Calculated properties

The band of the O-H stretch of hydrogen-bonded OH bonded to Si (one mode per cell) at the reacting site before the step O-Hf(C5H5)2Cl* + H2O → O-Hf(C5H5)2(OH)* + HCl (earlier: HfCp2Cl2 binds at O-H and loses Cl as HCl) on OH-terminated α-cristobalite SiO2(101) with 4.9 single Si-OH groups per nm² (simulation cell of 1.6 nm²) was studied in DFT (PBEsol), where its average interatomic distance in the bonds that stretch equals 0.989 Å.
Within rev-vdW-DF2, an ordered monolayer of the aminosilane C6H17NSi (O-H* + R-SiMe2(NMe2) → O-SiMe2R* + HNMe2, R = ethyl) on 4H-SiC(0001):OH, with a 1:1 ratio of OH to top-layer Si atoms (grafting density 2.44 molecules/nm², 1 per simulation cell) (remark: this kind of calculation missed its lab check; on the hexagonally stacked one of this polytype's two terraces) is found to have a SAM thickness (uncoated surface's top atom to molecules' top atom, H atoms excluded) of 4.1 Å.
Within PBEsol ΔSCF on r2SCAN+rVV10 geometries, an As atom (bonded to 3 H, and to Hf of the surface) of intact adsorbed AsH3 on bare, unpassivated (-111) surface of the monoclinic polymorph of HfO2 (surface coverage 0.76 nm⁻²) (remark: not checked against measurements) is found to have a ΔBE(As 3d5/2) vs. gas-phase AsH3 (reference As bonded to 3 H) of -0.46 eV.
Within hybrid DFT (HSE06), the O vacancy paired with an Y-for-Al substitution (VO–YAl) in corundum (Al2O3) (M_tot = 1 μ_B at q = +1, M_tot = 0 μ_B at q = 0) (remark: such energies were too low in their lab check) is found to have a photon energy of vertical emission on electron capture at charge +1, if radiative of 2.39 eV, a vertical defect-to-conduction-band transition energy, initial charge 0 of 5.27 eV, a vertical PL energy, valence band hole captured by the defect at q = 0 of 2.84 eV and a vertical photoionisation energy for hole release from charge state +1 of 5.73 eV.